rev-vdW-DF2 run on the reaction MoO2Cl* → MoOCl* + O* on Mo(110) finished: Mo-O distance in the transition state (breaking bond) = 3.00 Å, magnitude of the transition state's imaginary frequency (rigid slab) = 184 cm-1, net Bader charge on the adsorbate in the transition state = -2.16 e, zero-point correction to the forward barrier = -0.01 eV
rev-vdW-DF2 run on the reaction MoO* → Mo* + O* on Si-terminated hexagonal MoSi2(10-11) (remark: the saddle has no imaginary mode on a rigid slab; the barrier may be far too high, as the path may not begin at the reactant's lowest pose) finished: Mo-O distance in the transition state (breaking bond) = 2.91 Å, net Bader charge on the adsorbate in the transition state = -1.29 e, zero-point correction to the forward barrier = -0.01 eV